{"formula": "TS-2 of aqueous OH⁻ attack cleaving the Ge–Ge bond in GeH2(GeH3)-GeH3, a germanium cluster model", "case": "4 further explicit waters, etchant at 1 mol/L, direct path with no adduct; at this point: H transfer", "xc": "B3LYP-D4/C-PCM", "Ge-Ge distance (bond to the leaving group) [Å]": 4.206, "magnitude of the imaginary frequency [cm-1]": 1319}
{"formula": "third transition state in the aqueous cleavage of the Ge-Ge bond of GeH2(OH)-GeH3 (a cluster model of germanium) by OH⁻ with N(CH3)4⁺", "case": "3 further explicit waters, etchant at 1 mol/L, its parts already together, associative path; at this point: H transfer", "xc": "B3LYP-D4/C-PCM", "Ge-Ge distance (bond to the leaving group) [Å]": 4.222, "magnitude of the imaginary frequency [cm-1]": 1378}
{"formula": "third transition state in the aqueous cleavage of the Ge-Ge bond of Ge(GeH3)2(OH)-GeH3 (a cluster model of germanium) by HF with H3O⁺", "case": "3 further explicit waters, etchant at 1 mol/L, its parts already together, associative path; at this point: 2 H transfers", "xc": "B3LYP-D4/C-PCM", "Ge-Ge distance (bond to the leaving group) [Å]": 4.042, "magnitude of the imaginary frequency [cm-1]": 779}